{"compound": "NiMn", "space_group": "Pm-3m", "system": "in the BeNi lattice", "method": "CHGNet 0.3.0 (machine-learned potential)", "remark": "without LO-TO splitting", "highest-frequency Γ mode without LO–TO splitting [cm⁻¹]": 428}
{"compound": "GaInPSb", "space_group": "Pmm2", "system": "+2.4% biaxial strain parallel to (100)", "method": "PBEsol+D3(BJ)", "remark": "without LO-TO splitting", "highest-frequency Γ mode without LO–TO splitting [cm⁻¹]": 307}
{"compound": "B2 GaCo", "method": "PET-MAD-S 1.6 (machine-learned potential)", "remark": "without LO-TO splitting", "highest-frequency Γ mode without LO–TO splitting [cm⁻¹]": 244}
{"compound": "Al2GaInSe6", "space_group": "R3", "method": "SevenNet-l3i5 (machine-learned potential)", "remark": "without LO-TO splitting", "highest-frequency Γ mode without LO–TO splitting [cm⁻¹]": 269}